Within r²SCAN, PuTl3 [Pm-3m] (remark: doubtful) is found to have a bulk modulus B_0 of 47 GPa.
TaNiPd [Pmmn] was studied in PET-OMat-S (machine-learned potential), where its bulk modulus B_0 equals 200 GPa.
BaCo2Si [P63/mmc] was studied in MACE-MPA-0 (machine-learned potential), where its bulk modulus B_0 equals 86 GPa.
Within HSE06, Al3As2Sb [Immm] is found to have a bulk modulus B_0 of 81 GPa.
Within PET-OMat-S (machine-learned potential), hexagonal CaLa2Ag6 [P6/mmm] is found to have a bulk modulus B_0 of 46 GPa.
BaVNiP2 [I-4m2] was studied in MACE-MPA-0 (machine-learned potential), where its bulk modulus B_0 equals 76 GPa.
When Fe3N (ε, P6322) is measured, the bulk modulus is 172 GPa. Within PBEsol, hexagonal Fe3N [P-6m2] is found to have a bulk modulus B_0 of 245 GPa.
Ca2LuPt7P3 [I-4m2] was studied in MACE-MPA-0 (machine-learned potential), where its bulk modulus B_0 equals 135 GPa.